gaseous Ta(tBu)F4⁺, doublet, cation of: (tert-butyl)tetrafluorotantalum
functional: ωB97X-D3(BJ)
ZPE: 3.521 eV

gaseous ZrOI⁻, singlet, anion of: iodooxozirconium
functional: ωB97X-D3(BJ)
ZPE: 0.078 eV